[r²SCAN] SmAu4Si2 (Cmmm, orthorhombic), (131) facet: work function = 4.61 eV
[r²SCAN] NiAs-type PtPb, (11-20) facet: work function = 4.32 eV